First-principles data

At the LDA on r²SCAN+rVV10 geometries level, tetragonal (P4mm) PbTiO3(001) sandwiched between short-circuited Pt(001) electrodes (17 cation planes with TiO2 outermost, ε_biaxial = -3%, Pt in the fcc structure strained to the film's in-plane cell, sharp-interface monodomain model) (remark: not checked against measurements) shows an E_z in the film (+z along the out-of-plane polarization) of 0.7 MV/cm.

According to PBEsol on r²SCAN+rVV10 geometries, a short-circuited RhAl/PbTiO3/RhAl (001) heterostructure with Rh-terminated RhAl and with PbTiO3 in the tetragonal P4mm phase (17-cation-layer film, PbO termination, CsCl-structured RhAl strained to the film lattice, abrupt monodomain model) (remark: not checked against measurements; the electrode is strained by up to 7.8%) has an E_z in the film (+z along the out-of-plane polarization) of -0.9 MV/cm.

According to RPBE on r²SCAN+rVV10 geometries, a shorted capacitor of wurtzite Al0.67Sc0.33N (0001) between Rh(110) electrodes (8 cation planes thick, ordered alloy with zigzag chains of the rarer cation, fcc Rh strained to fit the film, abrupt single-domain model) (remark: not checked against measurements; the electrode is strained by up to 5.0%) has an E_z in the film (+z along the out-of-plane polarization) of -5.0 MV/cm.

According to PBEsol on r²SCAN+rVV10 geometries, a ferroelectric Pca2_1 Hf0.5Zr0.5O2(001) film sandwiched between W(110) electrodes under short-circuit conditions (8 cation planes thick, ordered alloy, bcc W strained to fit the film, abrupt single-domain model, polarization counted from cubic fluorite, with W in place of all the outermost cations and 1 O added for each outermost cation at its top interface, polarized toward the top interface) (remark: not checked against measurements) has an E_z in the film (+z along the out-of-plane polarization) of -1.0 MV/cm.

According to RPBE on r²SCAN+rVV10 geometries, a wurtzite-type Al0.75Sc0.25N(0001) capacitor with Si-terminated NiSi2(111) electrodes at zero bias (8 cation planes thick, ordered alloy with zigzag chains of the rarer cation, fluorite-type NiSi2 strained to fit the film, abrupt single-domain model) (remark: not checked against measurements) has an E_z in the film (+z along the out-of-plane polarization) of -0.5 MV/cm.

According to PBEsol on r²SCAN+rVV10 geometries, a shorted capacitor of tetragonal (P4mm) BaTiO3 (001) between Cr(001) electrodes (17 cation planes thick, ending in TiO2, bcc Cr strained to fit the film, abrupt single-domain model) (remark: not checked against measurements; sensitive to spin; carriers spilled into the film in r2SCAN+rVV10, so barriers and fields reflect a pinned band edge, not the interface) has an E_z in the film (+z along the out-of-plane polarization) of -1.8 MV/cm.

At the LDA on r²SCAN+rVV10 geometries level, a shorted capacitor of tetragonal (P4mm) PbZr0.5Ti0.5O3 (001) between NiO2-ended LaNiO3(001) electrodes (17 cation planes thick, ending in PbO, ordered alloy, cubic perovskite LaNiO3 strained to fit the film, abrupt single-domain model) (remark: not checked against measurements; the electrode is strained by up to 5.1%; sensitive to spin; carriers spilled into the film in r2SCAN+rVV10, so barriers and fields reflect a pinned band edge, not the interface) shows an E_z in the film (+z along the out-of-plane polarization) of -3.1 MV/cm.

According to RPBE on r²SCAN+rVV10 geometries, a shorted capacitor of tetragonal (P4mm) BaTiO3 (001) between Al(001) electrodes (16 cation planes thick, ending in TiO2 below and BaO above, fcc Al strained to fit the film, abrupt single-domain model, polarized away from the top interface) (remark: not checked against measurements; an electrode reconstructed; carriers spilled into the film in r2SCAN+rVV10, so barriers and fields reflect a pinned band edge, not the interface) has an E_z in the film (+z along the out-of-plane polarization) of 0.9 MV/cm.

At the self-consistent HSE06 on r²SCAN+rVV10 geometries level, a shorted capacitor of wurtzite GaN (0001) between Ti-ended TiN(111) electrodes (8 cation planes thick, rock-salt TiN strained to fit the film, abrupt single-domain model) (remark: not checked against measurements; the electrode is strained by up to 6.6%; carriers spilled into the film in r2SCAN+rVV10, so barriers and fields reflect a pinned band edge, not the interface; a hybrid is unreliable in the metal) shows an E_z in the film (+z along the out-of-plane polarization) of 5.3 MV/cm.

At the RPBE on r²SCAN+rVV10 geometries level, a shorted capacitor of tetragonal (P4mm) KNbO3 (001) between Rh(001) electrodes (17 cation planes thick, ending in KO, fcc Rh strained to fit the film, abrupt single-domain model) (remark: not checked against measurements; a band edge is near the Fermi level in r2SCAN+rVV10, so carriers may spill into the film) shows an E_z in the film (+z along the out-of-plane polarization) of -1.8 MV/cm.

According to TASK on r²SCAN+rVV10 geometries, a shorted capacitor of polar (Pca21) Hf0.5Zr0.5O2 (001) between Mo(110) electrodes (8 cation planes thick, ordered alloy, bcc Mo strained to fit the film, abrupt single-domain model, polarization counted from cubic fluorite, with Al in place of all the outermost cations and 1/2 O removed for each outermost cation at its top interface, polarized toward the top interface) (remark: not checked against measurements) has an E_z in the film (+z along the out-of-plane polarization) of -4.0 MV/cm.

At the r²SCAN+rVV10 level, tetragonal (P4mm) BaTiO3(001) sandwiched between short-circuited Pt(001) electrodes (25 cation planes thick, ending in TiO2, fcc Pt strained to fit the film, abrupt single-domain model) (remark: not checked against measurements; carriers spilled into the film in r2SCAN+rVV10, so barriers and fields reflect a pinned band edge, not the interface) shows an E_z in the film (+z along the out-of-plane polarization) of -1.2 MV/cm.

According to TASK on r²SCAN+rVV10 geometries, a shorted capacitor of tetragonal (P4mm) BaTiO3 (001) between Ru-ended RuAl(001) electrodes (16 cation planes thick, ending in TiO2 below and BaO above, CsCl-type RuAl strained to fit the film, abrupt single-domain model, polarized toward the top interface) (remark: not checked against measurements; the electrode is strained by up to 5.9%; carriers spilled into the film in r2SCAN+rVV10, so barriers and fields reflect a pinned band edge, not the interface) has an E_z in the film (+z along the out-of-plane polarization) of -2.9 MV/cm.

At the r²SCAN+rVV10 level, a short-circuited Pt(111)/wurtzite Al0.67Sc0.33N(0001)/Pt(111) capacitor (8 cation planes thick, ordered alloy with zigzag chains of the rarer cation, at -1% biaxial strain, fcc Pt strained to fit the film, abrupt single-domain model) (remark: not checked against measurements) shows an E_z in the film (+z along the out-of-plane polarization) of 2.0 MV/cm.

At the r²SCAN+rVV10 level, a shorted capacitor of polar (Pca21) Hf0.5Zr0.5O2 (001) between Ti-ended TiN(111) electrodes (10 cation planes thick, ordered alloy, rock-salt TiN strained to fit the film, abrupt single-domain model, polarization counted from cubic fluorite) (remark: not checked against measurements; the film became distorted at an interface) shows an E_z in the film (+z along the out-of-plane polarization) of -1.6 MV/cm.

According to LDA on r²SCAN+rVV10 geometries, tetragonal (P4mm) PbTiO3(001) sandwiched between MoO2-terminated SrMoO3(001) electrodes under short-circuit conditions (ferroelectric thickness 17 cation layers, PbO terminal planes, cubic perovskite SrMoO3 contacts strained to match the film, ideally abrupt interfaces, one domain) (remark: not checked against measurements; sensitive to the k-mesh; carriers spilled into the film in r2SCAN+rVV10, so barriers and fields reflect a pinned band edge, not the interface) has an E_z in the film (+z along the out-of-plane polarization) of -2.6 MV/cm.